Computed values

Crystal  Space group  Case  Method  Remark  Result
Pd₂Si₄TiZr  Pm  +0.75% (001) biaxial strain  r2SCAN meta-GGA  -  longest distance from Ti to its first shell of neighbours 2.910 Å; strain normal to the (001) plane -1.244 %
Cd₂Se₃Sn₂Te  P4mm  -  HSE06 hybrid DFT  doubtful: it includes the strain energy of another functional's geometry  energy of formation -0.43 eV/atom
CuDy₂Ga  P4/mmm  uniaxial strain ε = -1.5% along [001]  LDA+U  not the ground state  net moment 2.61 μB/atom
Sb₄Te₃  R-3m  uniaxial strain ε = +1.2% along [0001]  SCAN+rVV10  -  energy relative to the unstrained cell 0.443 meV/atom; uniaxial stress, positive in tension 0.367 GPa
Bi₄SSeTe₄  Cm  -  r²SCAN+D3(BJ)  -  energy of formation -0.31 eV/atom
La₂OsRhSi₄  Amm2  -  vdW-DF-C09  -  density of states within about 0.2 eV of the Fermi level 0.451 states/eV per atom
Cd₃Hg₂Se₄Te  Imm2  -  AK13  -  mean electron mass 0.12 m_e
HfZrSe2Te2  Cm  -  r²SCAN+D3(BJ)  -  lattice constant a 14.61 Å; lattice constant b 3.871 Å; lattice constant c 6.706 Å; density 6.730 g/cm³; mean distance to the nearest neighbour 2.737 Å; β of the conventional cell 117.3 °
Ba₂INaO₆  Fm-3m  -  DFT (PBEsol)  -  bulk modulus 87 GPa
CdGePAs  I212121  -  r²SCAN+D3(BJ)  doubtful: it includes the strain energy of another functional's geometry  energy of formation -0.14 eV/atom
MoS₄Sn  -  freestanding sheet, +1.6% in-plane biaxial strain  DFT (PBEsol)  -  electron affinity 5.86 eV
CrMn₂Pd  Fm-3m  -  DFT (PBEsol)  doubtful  energy of formation 0.12 eV/atom
MgRh₄TiZn₂  P4/mmm  -  DFT (PBEsol)  -  elastic constant C33 252.0 GPa; elastic constant C44 101.5 GPa; Poisson's ratio (Hill average) 0.307; longitudinal speed of sound in a polycrystal 5.619 km/s; transverse speed of sound in a polycrystal 2.967 km/s; elastic Debye temperature 412.9 K
graphite (C)  P6₃/mmc  under +1.5% shear between [11-20] and [0001]  r²SCAN+rVV10  -  mean distance to the nearest neighbour 1.418 Å; shortest distance from C to its first shell of neighbours 1.418 Å; longest distance from C to its first shell of neighbours 1.418 Å
Fe₅Pt₄  I4/mmm  nonmagnetic calculation  DFT (PBEsol)  -  density of states within about 0.4 eV of the Fermi level 1.632 states/eV per atom; energy relative to the ferromagnetic start 234.9 meV per Fe atom
Nb₂Ni  I4/mcm  -  PET-OMat-S (machine-learned potential)  -  lowest optical phonon at the zone centre (negative if imaginary) 124.1 cm⁻¹